{"compound": "NiTe2(0001)/BiS2(10-1)", "method": "r2SCAN+rVV10", "shortest nearest-neighbor distance across the interface [Å]": 2.59}
{"compound": "RbN3(101) on SnO2(100)", "method": "r2SCAN+rVV10 with HSE06 band edges", "valence band discontinuity ΔEv (positive if higher in RbN3) [eV]": 1.68, "conduction band discontinuity ΔEc (positive if higher in RbN3) [eV]": 4.38}
{"compound": "CaI2(0001) on SrCaSi(100)", "method": "r2SCAN+rVV10 with HSE06 band edges", "valence band discontinuity ΔEv (positive if higher in CaI2) [eV]": -3.72, "conduction band discontinuity ΔEc (positive if higher in CaI2) [eV]": -0.285}
{"compound": "1L-LaOCl/1L-SbI3", "method": "r2SCAN+rVV10 with HSE06 band edges", "remark": "this method failed a lab check: barrier for holes", "valence band discontinuity ΔEv (positive if higher in SbI3) [eV]": 1.61}